DFT results

Compound & Symmetry & Case & Theory & Remark & ω$_{max}$(Γ) [cm⁻¹] \\
\hline
Cu-In compound CuIn & R-3m, No. 166 & under 20 GPa & GGA-PBE & without LO-TO splitting & 253 \\
Mg$_2$Cu$_2$SiGeO$_8$ & Imm2, No. 44 & - & MACE-MPA-0 (machine-learned potential) & without LO-TO splitting & 759 \\